DFT results

Ge at the Mo(110)/β-Si3N4(0001) coincidence interface, substitutional at the most loosely packed Mo site, 1.05 nm² per solute, 15:2 supercell matching, rotation 19.5°, in-plane strain in Si3N4 of 3.6% and 1.5% | r2SCAN meta-GGA (remark: not checked against measurements; an idealized interface, with no sites tried inside the Si3N4) | E_seg relative to a substitutional site in bulk Mo (negative if bound): -0.98 eV
Rh-doped Σ3 (111)[1-10] symmetric tilt grain boundary in bcc Mo, one impurity atom per 0.69 nm² | RPBE (remark: the same calculation in r2SCAN missed its lab check) | min E_seg vs. substitutional solute in bulk Mo (E_seg < 0: segregation favored): -1.24 eV